r²SCAN gives UMoB4 (P6/mmm) a largest atomic moment of 1.03 μB, a magnetisation of 0.25 T, a size of the spin polarisation at Fermi level of 23 % and a lead of parallel spins over the best other order of 9 meV per magnetic atom.
r2SCAN, harmonic gives BaPtHI (R3m) (element: Ba) a root-mean-square displacement of Ba along one axis at 298 K by r2SCAN of 0.177 Å.
r²SCAN gives Rb2Na2Li2Te5 (Imm2) a formation energy of -0.98 eV per atom.
r2SCAN+rVV10 gives Zn2InSi2As5 (C222_1) a density of 4.99 g/cm³, an energy above competing phases of 20 meV/atom and a cohesive energy of 3.36 eV/atom.
r²SCAN gives GePoO4 (I41/a) a net magnetic moment of 0.00 μB per atom.
r²SCAN predicts that KNaB10C2 (P4/nmm) has a density of 2.36 g/cm³, an energy above competing phases of 2 meV/atom and a cohesive energy of 5.84 eV/atom.
r²SCAN gives Zr2Os (I4/mcm) a net magnetic moment of 0.00 μB per atom.
r²SCAN gives BaAg2MgV2O8 (P-3) a net magnetic moment of 0.00 μB per atom.
r²SCAN gives strontium nitride bromide (Sr2NBr) (R-3m) a net magnetic moment of 0.00 μB per atom.
r2SCAN+rVV10 predicts that BaI2·H2O (Pnma) has a density of 4.62 g/cm³, an energy above competing phases of -14 meV/atom and a cohesive energy of 3.73 eV/atom.
r2SCAN+rVV10 predicts that LaInI4 (C2/m) has a volume of 45.5 Å³ per atom.
GGA-PBEsol gives Pd2AgCd (I4/mmm) a net magnetic moment of 0.00 μB per atom.
isotropic Eliashberg theory in r2SCAN gives Th2Re3Al (P6_3/mmc) a superconducting temperature by isotropic Eliashberg theory of 2.7 K.
r²SCAN gives CsLi4BrCl4 (Amm2) an electronic permittivity of 2.55, a lowest optical vibration at Γ of 43 cm⁻¹, a highest vibration at Γ, with the longitudinal shift of 433 cm⁻¹ and a mean frequency of the polar vibrations of 99 cm⁻¹.
HSE predicts that NaZnP (P63/mmc) has a computed least direct gap of 1.86 eV and a density of 3.26 g/cm³.
r²SCAN gives AgGdTe2 (P3m1) a net magnetic moment of 0.00 μB per atom.